Formula  Theory  Remark  Adsorption energy referenced to the isolated gas-phase atom (negative if bound) [eV]
single Nb adatom on the Nb(100) surface  r2SCAN+rVV10  this method missed its lab check on metal adatoms  -6.331